DFT results

1. SrLaNaSSe2 (Cmcm): SOGGA (remark: doubtful: it includes the strain energy of another functional's geometry) enthalpy of formation -1.7 eV/atom
2. rhombohedral Mg5Se3Te2 (R3m, rhombohedral): PBEsol enthalpy of formation -1.0 eV/atom
3. Zr2InAl (P4/mmm): PBEsol enthalpy of formation -0.4 eV/atom
4. Cu2ScInW4O16 (C2): r²SCAN+D3(BJ) enthalpy of formation -2.2 eV/atom
5. hexagonal AlGa3Sr2 (P-6m2, hexagonal): MACE-MPA-0 (machine-learned potential) enthalpy of formation -0.4 eV/atom
6. tetragonal BNaO4Zr (I-4, tetragonal): RPA@r²SCAN enthalpy of formation -2.8 eV/atom
7. rhombohedral BBr2KMgO3Zn (R3, rhombohedral): PBEsol enthalpy of formation -2.1 eV/atom
8. orthorhombic Mo2NiRu (Cmmm, orthorhombic): LDA enthalpy of formation 0.0 eV/atom
9. monoclinic Ba2Br2HgO2 (C2/m, monoclinic): PBEsol enthalpy of formation -2.1 eV/atom
10. Zn2Cd2SSe2Te (Amm2): TM (remark: doubtful: it includes the strain energy of another functional's geometry) enthalpy of formation -0.5 eV/atom
11. W3PN2 (R32): PET-OMAD-S (machine-learned potential) enthalpy of formation -0.1 eV/atom
12. tetragonal AgHfSn2 (P4/mmm, tetragonal): r²SCAN+rVV10 (remark: doubtful: it includes the strain energy of another functional's geometry) enthalpy of formation -0.1 eV/atom
13. orthorhombic AlCo3W2 (Cmmm, orthorhombic): rVV10 (remark: doubtful: it includes the strain energy of another functional's geometry) enthalpy of formation -0.1 eV/atom
14. orthorhombic HgSe2Zn (Cmmm, orthorhombic): r²SCAN+D3(BJ) (remark: doubtful: it includes the strain energy of another functional's geometry) enthalpy of formation -0.5 eV/atom
15. orthorhombic InLiO6Si2 (C222, orthorhombic): PBEsol enthalpy of formation -2.4 eV/atom
16. cubic CuInPd2 (Fm-3m, cubic): PBEsol enthalpy of formation -0.4 eV/atom
17. cubic Ca2HgPb (Fm-3m, cubic): MACE-MPA-0 (machine-learned potential) enthalpy of formation -0.6 eV/atom
18. tetragonal BNTa4 (I-4m2, tetragonal): SevenNet-l3i5 (machine-learned potential) enthalpy of formation -0.5 eV/atom
19. tetragonal N3Rb (P4/mmm, tetragonal): LDA enthalpy of formation -0.4 eV/atom [lab value: N3Rb (I4/mcm): formation enthalpy -0.29 kJ/mol]
20. tetragonal AuNa2O4P (I-42m, tetragonal): r2SCAN enthalpy of formation -1.8 eV/atom
21. cubic Be5Zn (F-43m, cubic): HSE06 enthalpy of formation 0.1 eV/atom
22. Ti2Co (I4/mcm): MACE-MPA-0 (machine-learned potential) enthalpy of formation -0.3 eV/atom
23. rhombohedral Au3Sc4 (R-3m, rhombohedral): r²SCAN+SOC enthalpy of formation -0.8 eV/atom
24. VPd (P4/mmm): RPA@r²SCAN enthalpy of formation -0.3 eV/atom